At the PBEsol on rescaled r2SCAN geometries (VASP) level, Ge on C's site at the single Shockley stacking fault (3,1) on (0001) in SiC [No. 186] (4H stacking, Zhdanov numbers ordered toward the Si-polar face, net charge 0, vs. its bulk k site) (remark: not checked against measurements) shows a site energy at 0.9 Å from the fault center toward the cation face (cubic stacking) of 0.011 eV, a segregation energy E_seg (negative if favorable) in locally cubic stacking, 1.6 Å from the fault center on the anion-face side of 0.022 eV and a site energy at 3.5 Å from the fault center toward the cation face (hexagonal stacking) of -0.008 eV.
At the r2SCAN (VASP) level, C on Ge's site at the extrinsic stacking fault on (111) in Ge [No. 227] (charge state 0, relative to its bulk site) (remark: not checked against measurements) shows a site energy ΔE in a cubic (ABC) stacking environment, 1.2 Å from the central plane of the planar defect of 0.003 eV, a site energy at 2.0 Å from the fault center (hexagonal stacking) of 0.039 eV, a site energy at 4.5 Å from the fault center (hexagonal stacking) of 0.047 eV, a site energy ΔE in a cubic (ABC) stacking environment, 5.3 Å from the central plane of the planar defect of -0.007 eV and a site energy ΔE in a cubic (ABC) stacking environment, 8.6 Å from the central plane of the planar defect of -0.006 eV.
At the PBEsol on rescaled r2SCAN geometries (VASP) level, Sn on Si's site at the intrinsic stacking fault on (111) in Si [No. 227] (charge state 0, relative to its bulk site) (remark: not checked against measurements) shows a site energy at 0.4 Å from the fault center (hexagonal stacking) of -0.062 eV and a site energy at 2.8 Å from the fault center (hexagonal stacking) of -0.046 eV.
According to r2SCAN (VASP), Si on Ga's site at the intrinsic stacking fault on (111) in GaAs [No. 216] (charge state +1, relative to its bulk site on the lower-energy side of the polar fault) (remark: not checked against measurements; uncertain by about 0.005 eV from the potential step across the fault) has a site energy at 0.4 Å from the fault center toward the cation face (hexagonal stacking) of -0.006 eV, a site energy at 2.9 Å from the fault center toward the anion face (hexagonal stacking) of 0.011 eV, a site energy at 3.7 Å from the fault center toward the cation face (cubic stacking) of -0.013 eV and a site energy at 10.2 Å from the fault center toward the cation face (cubic stacking) of 0.000 eV.
According to r2SCAN (VASP), Rh on Al's site at the intrinsic stacking fault on (111) in Al [Fm-3m] (relative to its site in the bulk) (remark: not checked against measurements; the reference site may not be converged) has a site energy at 1.2 Å from the fault center (hexagonal stacking) of 0.075 eV, a site energy ΔE in a cubic (ABC) stacking environment, 3.5 Å from the central plane of the planar defect of 0.116 eV, a site energy ΔE in a cubic (ABC) stacking environment, 5.8 Å from the central plane of the planar defect of -0.060 eV and a site energy ΔE in a cubic (ABC) stacking environment, 10.4 Å from the central plane of the planar defect of -0.028 eV.
According to PBEsol on rescaled r2SCAN geometries (VASP), As on In's site at the coherent twin boundary on (111) in InP [No. 216] (rotation twin, charge state 0, relative to the same site in the bulk) (remark: not checked against measurements) has a site energy at 1.3 Å from the fault center toward the anion face (hexagonal stacking) of -0.018 eV and a site energy at 2.1 Å from the fault center toward the cation face (cubic stacking) of -0.057 eV.
According to HSE06 on r2SCAN geometries (VASP), Be on Ga's site at the intrinsic stacking fault on (111) in GaP [No. 216] (charge state -1, relative to its bulk site on the lower-energy side of the polar fault) (remark: not checked against measurements; uncertain by about 0.005 eV from the potential step across the fault) has a site energy at 0.4 Å from the fault center toward the cation face (hexagonal stacking) of 0.039 eV, a site energy at 2.8 Å from the fault center toward the anion face (hexagonal stacking) of 0.028 eV and a segregation energy E_seg (negative if favorable) in locally cubic stacking, 5.9 Å from the fault center on the anion-face side of 0.002 eV.